| Crystal | Symmetry | experiment | Functional | Result |
|---|---|---|---|---|
| Al4Si4C7 | R-3m, rhombohedral | - | DFT-HSE06 | calculated VBM–CBM gap 1.64 eV |
| GeAsS3Cl (0001) | P-3, trigonal | - | r²SCAN+rVV10 | semilocal IP 6.44 eV; semilocal EA 3.75 eV |
| Li4NH | I41/a | - | DFT-HSE06 | E_form -0.40 eV atom⁻¹ |
| NaAlSe2 | I4/mcm | - | r²SCAN+rVV10 | shear modulus 16 GPa; E 42 GPa |
| Sr11O10S | R-3m, rhombohedral | - | DFT-r2SCAN | total magnetic moment per atom 0.00 μB per atom |
| Bi3Pd | C2/c, monoclinic | - | DFT-r2SCAN | shear modulus 13 GPa; E 38 GPa |
| GaHoO3 | P6_3cm, hexagonal | - | r²SCANh | density ρ 7.80 g cm⁻³; E_compound − E_competing phases 32 meV/atom |
| CdI2-type zirconium ditelluride | - | density 6.38 g/cm³, cohesive energy 4.58 eV per atom (heats of formation) | DFT-r2SCAN | density ρ 5.89 g cm⁻³; E_compound − E_competing phases -86 meV/atom; cohesive energy (E_coh) 4.48 eV atom⁻¹; electronic density of states at the Fermi level N(EF) 0.14 per eV per atom |
| MgLi5NaTe4 | C2/c, monoclinic | - | DFT-r2SCAN | energy separation between the highest and second-highest valence bands at the VBM k-point 0.00 eV |
| InCd2CuSe4 | Cm, monoclinic | - | r²SCAN+rVV10 | density ρ 5.69 g cm⁻³; E_compound − E_competing phases 28 meV/atom; cohesive energy (E_coh) 3.13 eV atom⁻¹ |
| FeMnSi | P-62m, hexagonal | - | DFT-r2SCAN | E_form -0.34 eV atom⁻¹ |
| Cd2ScIn5O10F2 | I212121 | - | DFT-HSE06 | calculated smallest direct gap 2.56 eV; calculated Eg^SOC 2.56 eV |